Calculated properties

r2SCAN+rVV10 gives C₁₀H₆N₄O₅Zn (space group P1̄, No. 2) an interlayer binding energy without relaxation of the isolated layer of 37.9 meV Å⁻², a centre-to-centre layer separation in the crystal of 3.20 angstrom and a closest interlayer contact distance of 1.57 angstrom.
r2SCAN+rVV10 gives a neutral Na vacancy in Na2Se2 (space group P63/mmc) (site 2c at 1/3 2/3 0.25, Na-rich) an energy of formation of 2.7 eV.